Simulation summary

Q: What does r²SCAN+rVV10 give for an α-In2Se3-type monolayer of Al2Te3 (in a form with both metals fourfold, on the polar form's lattice) (remark: not checked against measurements)?
A: The energy difference ΔE with respect to the polar phase is 179.02 meV per 5-atom cell.

Task: estimate the r²SCAN+rVV10 result for an α-In2Se3-type monolayer of Ga2O3 (in a form with sixfold metals and the middle anion centred (AbCaB), on its own relaxed lattice) (remark: not checked against measurements).
Answer: energy difference ΔE with respect to the polar phase 42.62 meV per 5-atom cell